HgCdF4 [P4/mmm, no. 123], H(i); a hydrogen-like model (on r2SCAN+rVV10's band mass) (remark: a hydrogen-like estimate); E_C − E_D of interstitial hydrogen (HSE06): 0.07 eV; deepest defect transition level measured from the nearer of the VBM and CBM (HSE06): 0.07 eV
Mg2Pt4Ge [P4/mmm, no. 123], (001) facet; DFT (r2SCAN); work function: 5.13 eV
LaSnTaO6 [Pna21, no. 33]; DFT (r2SCAN); V/N: 13.3 Å3/atom
spinel Sn2GeN4; r2SCAN+rVV10; ΔH_f: 0.01 eV atom⁻¹
CdZnO2 [P41212, no. 92]; hybrid DFT (HSE06); V/N: 14.5 Å3/atom
LaHoSiO4Te [Pbcm, no. 57]; DFT (r2SCAN); modulus of rigidity (G): 52 GPa; elastic modulus: 136 GPa
Lu3CuO6 [P-1]; r2SCAN+U+rVV10; ΔH_f: -3.11 eV atom⁻¹
SbAsOSeS [P21/c, no. 14]; r2SCAN+D4; V/N: 22.3 Å3/atom
Cr3B2 [Cmmm, no. 65], (010) facet; DFT (r2SCAN); γ_surf: 2.47 J/m²
MnFeSi2N4 [Pc]; DFT (r2SCAN); ΔH_f: -0.88 eV atom⁻¹
Ba2BiVO6 [Cmc21, no. 36]; DFT (r2SCAN); ΔH_f: -2.64 eV atom⁻¹
Hf15OsO32 [P1, no. 1]; DFT (r2SCAN); modulus of rigidity (G): 104 GPa; elastic modulus: 268 GPa